DFT results

| crystal | space group | system | functional | remark | result |
|---|---|---|---|---|---|
| Mn<sub>5</sub>MoV<sub>4</sub> | No. 123 | (110) surface, 8.1 Å thick film | r²SCAN | - | mean nearest-neighbour distance 2.403 angstrom; film thickness (nucleus to nucleus) 6.453 angstrom; shortest nearest-neighbor distance 2.311 angstrom |
| IrRh2Zn | I-4m2 | (100) surface, 5.7 Å film | r²SCAN+SOC | - | density of states N(E) averaged over approximately E<sub>F</sub> ± 0.2 eV 1.094 states/eV per atom |
| InPbCsBrCl<sub>5</sub> | No. 1 | - | SevenNet-l3i5 (machine-learned potential) | - | formation energy -1.37 eV atom⁻¹ |
| Sn<sub>2</sub>CuCo | No. 164 | (10-10) surface, 10.3 Å thick film | LDA | doubtful: it includes the strain energy of another functional's geometry | surface formation energy 1.48 J m-2 |
| Sr2CaMgCu4P4 | C2/m | - | LDA | - | density of states N(E) averaged over approximately E<sub>F</sub> ± 0.4 eV 0.129 states/eV per atom |
| RhZr<sub>4</sub>Ge | No. 97 | - | r²SCAN | - | volume per atom 19.8 Å3/atom |
| Y<sub>3</sub>MgO | No. 166 | - | PBEsol | - | density of states N(E) averaged over approximately E<sub>F</sub> ± 0.4 eV 0.740 states/eV per atom |
| SnNaF<sub>2</sub>Cl | No. 11 | (001) surface, 7.7 Å thick film | PET-MAD-S 1.6 (machine-learned potential) | - | surface formation energy 0.13 J m-2 |